DFT results

PBE0-D3(BJ)//ωB97X-D3(BJ) predicts that FeBr(CO)₂⁻ formation by electron attachment to gas-phase FeBr₂(CO)₂ with loss of a neutral bromine atom (remark: not checked against measurements) has a thermodynamic threshold (T = 0 K) of 0.61 eV.

HISS predicts that the Nb_{Hf}-V_{O} complex in monoclinic HfO₂ in P2₁/c, #14 (O site with 3 Hf ligands, mean bond length 2.08 Å, net spin moment 1 μB when the charge is -2 and 2 μB when it is -3, metastable geometry at charge -2) (remark: a lower electronic state was found; the spin is unsure; such values missed their lab check) has an E(q = -2, Req of q = -3) − E(q = -2, Req of q = -2) of 0.80 eV, a S (q = -2, from the q = -3 geometry) of 27, a ħΩ (charge -2, -2/-3 configuration coordinate) of 22 meV, an E(q = -3, Req of q = -2) − E(q = -3, Req of q = -3) of 1.05 eV, a S (q = -3, from the q = -2 geometry) of 33 and a ħΩ (charge -3, -2/-3 configuration coordinate) of 26 meV.

r2SCAN on HSE06 geometries gives the C_{N}-V_{N} complex in wurtzite AlN (q = -1, S = 1/2, approximate Cs symmetry) a total spin population on the Al atoms of 0.72 electrons, a total spin population on the C atoms of 0.00 electrons and a total spin population on the N atoms of 0.28 electrons.

DFT-HSE06 gives interstitial O in amorphous In-Ga-Zn oxide (In:Ga:Zn = 2:1:3) (at a site where it rests at charge 0 as a peroxide ion, with O bonded to Zn at 2.14 Å, In at 2.27 Å, In at 2.34 Å, and O bonded to Zn at 2.06 Å, Zn at 2.07 Å, Ga at 2.23 Å) (remark: a learned potential made the glass; not checked against measurements, and a related check on crystals missed; one site in one model; includes a lasting rearrangement of the glass) an E(0/2-) - E_VBM of 2.07 eV.